Calculated properties

Formula & Symmetry & Case & Theory & Remark & Result \\
\hline
MoVSe3Te & P3m1, no. 156 & antimony dopant on a vanadium site, sublattice concentration 1/4 & HSE & - & total spin moment per cell 3.981 μ_B; highest spin moment of any atom 1.522 μ_B \\
TaRu3B & Pm-3m, no. 221 & neutral ruthenium interstitial, 40-atom supercell & BLYP & - & density of states N(E) averaged over approximately E_F ± 0.4 eV 0.425 states/eV per atom \\
TaNbC & P3m1, no. 156 & - & PET-OMAD-S (machine-learned potential) & - & Hill-averaged shear modulus G_H 89.32 GPa; E_VRH 234.6 GPa; elastic stiffness c11 382.1 GPa; elastic stiffness c12 109.6 GPa; elastic stiffness c13 132.6 GPa; elastic stiffness c33 371.1 GPa \\
HfZr5RuS & P1, no. 1 & - & r²SCAN & - & atomic volume 21.0 Å³/atom \\
MgMnO2 & C2/m, no. 12 & neutral lithium in an interstitial position, relative to the pure elements, supercell of 32 atoms & HSE & doubtful: it includes the strain energy of another functional's geometry & E_form 4.01 eV \\
Ti2IrGe2(101) surface & P4/mnc, no. 128 & 9.6 Å thick & r²SCAN & - & surface energy σ 1.31 J/m² \\
Ge6SnSe8 & R-3, no. 148 & 2D sheet, thickness 1 layer & HISS & - & calculated smallest valence-to-conduction band gap at the same k-point 1.568 eV; directional harmonic mean hole mass ⟨1/m_h*⟩⁻¹ 0.517 m₀ \\
L10 TaIr(110) surface & - & 8.1 Å thick & r2SCAN+SOC & - & density of states N(E) averaged over approximately E_F ± 0.2 eV 0.853 states/eV per atom \\